Within DFT (PBEsol), Rb2TaSCl5 (I4mm) is found to have a computed E_g (direct) of 2.163 eV. ordered TiRh2Si0.5Ge0.5 (Cmmm) (-0.75% (001) biaxial strain) was studied in DFT (PBEsol), where its V/N equals 13.5 Å³/atom. Within MACE-MPA-0 (machine-learned potential), 8H-ZnS (P63mc) (-1.2% biaxial strain in the (10-10) plane) is found to have a strain energy of 2.258 meV/atom and an avg. in-plane stress (+ = tension) of -1.500 GPa. ordered Sr0.5Ca0.5S (P4/mmm) (-1.5% (001) biaxial strain) was studied in DFT (r2SCAN), where its strain energy equals 5.666 meV/atom and its avg. in-plane stress (+ = tension) equals -2.347 GPa.